Computed values

Crystal; Symmetry; Case; Theory; Remark; Work function [eV]
cubic Mo; No. 229; substrate-free layer, 1.12 nm thick, parallel to the (110) plane, 5 monolayers; r²SCAN; this method missed its lab check on elements' work functions; 4.51